Compound; Space group; Method; Result
Ba₂AgNb₃O₁₀; No. 119; HSE06; calculated band gap 2.42 eV
Mg₅Zn₂O₇; No. 166; HSE06; "calculated least direct gap 4.37 eV; density 4.59 g/cm³; energy above competing phases 38 meV/atom"
ZnSnP₂ (zinc tin phosphide); No. 164; r2SCAN; volume 22.7 Å³ per atom
Sc₅Bi₃; No. 193; r2SCAN+rVV10; "shear modulus 39 GPa; Young's modulus 99 GPa"
Co₂₄TaSe₅₀; No. 12; r2SCAN+rVV10; "shear modulus 25 GPa; Young's modulus 65 GPa"
Mg₁₄MnIn; No. 187; r2SCAN; volume 21.9 Å³ per atom
TlPb₃Te₄; No. 221; r2SCAN; magnetic moment 0.00 μB per atom
PdInTe₂ (0001) surface; No. 164; r2SCAN+rVV10; surface energy 0.13 J/m²